DFT results

We ran DFT-PBE on Ca2ZrPbO6 [P4/mmm, #123] and found that its harmonic average of the effective mass of holes over crystal directions is 0.779 m0.